DFT results

## tetragonal Ti₄WRu [P4/mmm]
MACE-MPA-0 (machine-learned potential) results
heat of formation: -0.2 eV atom⁻¹

## Ba2ZnAu [P3m1]
DFT-HSE06 results
remark: doubtful: it includes the strain energy of another functional's geometry
heat of formation: -0.3 eV atom⁻¹

## PtCu2Al3 [Cmmm]
DFT-HSE06 results
remark: doubtful: it includes the strain energy of another functional's geometry
heat of formation: -0.5 eV atom⁻¹

## TaCu5 [Cmmm]
r²SCAN+rVV10 results
heat of formation: 0.2 eV atom⁻¹